DFT results

crystal	symmetry	method	atomic volume [A^3/atom]
BiK2Mg4Rb2Sb3	I4mm	r²SCAN	33.6
Ga6S2SeY6	C2/m	PET-MAD-S 1.6 (machine-learned potential)	21.6